crystal	space group	case	functional	remark	result
low quartz (silicon(IV) oxide)	-	Zn substituting for Si (Zn_Si), total spin moment of 1 μB in the -1 charge state and 0 μB in the -2 charge state	r2SCAN + one-dimensional multiphonon theory with HSE06 coupling	from an extrapolated curve; other routes probably dominate; such values missed their lab check badly, and real capture can be far faster	σ_p (direct multiphonon, 300 K, q = -2) 3.3e-21 cm²
single gas-phase pair of neutral Li and Cd atoms	-	lowest electronic state found, relative to the separated-atom limit	scalar-relativistic ωB97M-V	not checked against measurements	interaction energy ΔE_int at 0.35 Å 849.3 eV; interaction energy ΔE_int at 0.4 Å 598.0 eV; interaction energy ΔE_int at 0.45 Å 433.3 eV; interaction energy ΔE_int at 0.5 Å 322.8 eV; interaction energy ΔE_int at 0.6 Å 191.9 eV; interaction energy ΔE_int at 0.7 Å 120.3 eV
amorphous multicomponent oxide with In, Ga and Zn cations in a mole ratio of 4:1:1	-	O atom (bonded to 2 In and 1 Ga; 1.81 Å from the defect) at interstitial H (charge -1; as a hydroxyl; nearest metals Zn at 2.3 Å, Ga at 2.5 Å, In at 2.5 Å, Zn at 2.7 Å and Ga at 2.8 Å)	LAK on r2SCAN geometries	such values missed their lab check; a learned potential made the glass; it may ionize in a larger cell; metals trap two of the electrons, and in HSE06 such forms are almost never as stable as charge +1; the sign means little, as η is near 1	C_Q(¹⁷O) 3.64 MHz
polar orthorhombic hafnium dioxide	Pca2₁, no. 29	H-Si pair (Hᵢ–Si_Hf), minimum-energy configuration at every charge state	DD-r2SCAN	not checked against measurements	algebraically smallest eigenvalue of P_ij, the elastic dipole tensor, in the +1 charge state with E_F at the valence-band edge (positive if the crystal expands) -14.9 eV; middle of the three eigenvalues of the elastic dipole P, charge state q = +1, Fermi level pinned at the VBM, P > 0 for expansion -4.3 eV; maximum principal elastic dipole, charge +1, E_F − E_VBM = 0 (positive for expansion) 10.0 eV
gaseous AsH2(NMe2)⁻	-	doublet, anion of: (dimethylamino)arsine	ωB97X-D3(BJ)	the ion is at best metastable	As Hirshfeld charge -0.30 e; Hirshfeld charge on each terminal H atom bonded to the central As -0.06 e; Hirshfeld charge on the NMe2 ligand -0.57 e; Hirshfeld spin population on the As atom 0.62; Hirshfeld ρ_s per terminal H at the central As 0.02; Hirshfeld spin density on the NMe2 ligand 0.34
gas-phase dissociation ZnMe(O2CH) → ZnMe + O2CH	-	-	CCSD(T)//ωB97X-D3(BJ)	not checked against measurements	bond cleavage energy at 0 K 4.93 eV
missing O atom near the interface of amorphous HfO₂ with amorphous In₂O₃	-	z = 2.6 Å into a-In₂O₃ (z = 0 at interface 2), bonding neighbors: 4 In	HSE	one site in one model	M_tot (spin) for charge state +2 0.00 μB; nearest In–In spacing across the vacancy for q = +2 3.52 Å
PdSc₂	Fd3̄m, no. 227	r2SCAN-relaxed structure	r²SCAN	it has a gap, or nearly one, in some functional, so may be no metal	mean Fermi velocity v_F 1.03 ×10⁵ m/s
F⁻-induced Ge–Si bond scission in the SiGe model cluster Ge(SiH₃)(OH)₂-SiH₃ in water	-	explicit solvation by 2 further H2O, 1 mol dm⁻³ etchant, by an associative mechanism	PBE0-D3(BJ)/SMD//B3LYP-D4	this method missed its lab check	ΔG of the product complex vs. separated reactants (25 °C) 5.4 kJ mol⁻¹
extra Ga atom in organosilicate low-k glass (SiCOH) with one methyl group bonded to each Si	-	total cell charge +1, mean over cells of the lowest-energy site	r²SCAN	the glass is a bond-switching model	net atomic charge of Ga from Bader analysis 0.82 e; total spin magnetic moment 0 μB
La₂Si₂O₇ glass	-	reaction Si-O + H2O → Si-OH + H-O of one molecule with one Si-O bond, for a representative 1.6 Å bond between the Si under attack (bound to 4 O) and the leaving-group O (bound to 1 Si and 2 La, at 124° and 134° to the bond)	PBE0-D3(BJ) on r2SCAN+rVV10 geometries	a learned potential made the glass	computed band gap at Γ of the host cell before the molecule is added 6.96 eV; computed E_g(Γ) of the cell in the reactant complex 6.92 eV; computed supercell band gap at Γ in the product state 6.94 eV
gas-phase reaction SiMe3(OCH2CF3) → SiMe3 + OCH2CF3	-	-	CCSD(T)//PBE0-D3(BJ)	not checked against measurements	ΔH_diss(298 K) of the bond 506.3 kJ mol⁻¹